Simulation summary

- SnTe (space group Pnma), gap: HSE06, wavelength: 589, thickness: 500: r²SCAN+rVV10 computed E_P at the smallest direct gap 0.02 eV
- LiNiO2 (lithium nickel oxide) (space group #12): r²SCAN+U (remark: the magnetic order is undecided) maximum local magnetic moment 0.94 Bohr magnetons, μ_0M 0.00 T, abs(P(E_F)) 0.00 %, energy of the lowest non-ferromagnetic order relative to the ferromagnetic state -4 meV per magnetic atom
- Ho3As2S (space group Immm): r²SCAN+rVV10 volume per atom 22.6 Å³/atom
- Cd4BeIn2Te8 (space group #119), temperature: 300: Boltzmann equation in r²SCAN+rVV10 orientation-averaged phonon thermal conductivity at room temperature from r²SCAN Boltzmann transport calculations 2.78 W/m·K, worst-direction phonon thermal conductivity k_ph at room temperature (Boltzmann transport, r2SCAN) 2.66 W/m·K, ratio of maximum to minimum directional lattice thermal conductivity at room temperature from the Boltzmann transport equation with the r2SCAN functional 1.13, average phonon broadening relative to mode frequency at room temperature from the BTE with the r2SCAN functional 1.75 %, relative coherence contribution to the lattice thermal conductivity at room temperature (BTE, r2SCAN) 3.12 %
- Ta6Ga5 (space group #194): r2SCAN formation energy from the elements -0.26 eV atom⁻¹
- SrSmGa3O7 (space group #35): r2SCAN bulk elastic modulus 108 GPa
- Ba2Mg2CuP3 (space group #194): r²SCAN+rVV10 computed band-gap energy 0.60 eV
- rock-salt BaS (space group Fm-3m): Boltzmann equation in r²SCAN relative coherence contribution to the lattice thermal conductivity at room temperature (BTE, r2SCAN) 0.75 %, ratio of maximum to minimum directional lattice thermal conductivity at room temperature from the Boltzmann transport equation with the r2SCAN functional 1.00, lattice thermal conductivity along the least conductive direction at room temperature (r2SCAN) 7.59 W/m·K, average phonon broadening relative to mode frequency at room temperature from the BTE with the r2SCAN functional 2.94 %, orientation-averaged phonon thermal conductivity at room temperature from r²SCAN Boltzmann transport calculations 7.59 W/m·K
- NaInTe2 (space group #122): r2SCAN electronic contribution to the dielectric constant from r2SCAN 5.73
- Nb6GaC4 (space group #63): PBEsol resistivity of a square wire of width 8 nm at room temperature 54.6 uOhm cm
- Mg3TeSe2 (space group Cmc21), temperature: 300, grain: 20: r2SCAN r2SCAN-BTE phonon thermal conductivity at room temperature, maximised over all directions 11.22 W/m·K, direction-averaged phonon thermal conductivity of the isotopically pure crystal at room temperature from the Boltzmann transport equation with r2SCAN 10.10 W/m·K, four-phonon (4ph) share of scattering among the phonons responsible for heat transport at room temperature from the Peierls–Boltzmann equation in r2SCAN 12.9 %, phonon mean free path at 50% cumulative lattice thermal conductivity at room temperature (BTE, r2SCAN) 101.8 nm, lattice thermal conductivity κ_a at room temperature from r2SCAN BTE calculations 8.56 W/m·K, κ_ph(300 K) parallel to b from the Peierls–Boltzmann equation at the r²SCAN level 8.99 W/m·K
- CuNiMnO4 (space group #74): HSE06 phonon mean-free-path at a normalised accumulated thermal conductivity of 0.5 at room temperature (Peierls–Boltzmann equation, HSE06) 20.0 nm, four-phonon scattering fraction for heat-carrying phonons at room temperature (BTE, HSE06) 13.4 %
- CsAlO2 (space group Fd-3m), (111) surface: r2SCAN E_surf 0.96 J/m2
- Zn2GeSiN4 (space group P21): HSE06 computed band-gap energy 4.16 eV
- chalcopyrite AgGaS2 (space group I-42d): HSEsol formation energy from the elements -0.64 eV atom⁻¹ [measured: formation enthalpy = -302.8 kJ/mol, or -0.7846 eV/atom (298 K, EMF)]
- Li2Zn2W2O9 (space group P-3c1): HSE06 computed band-gap energy 4.30 eV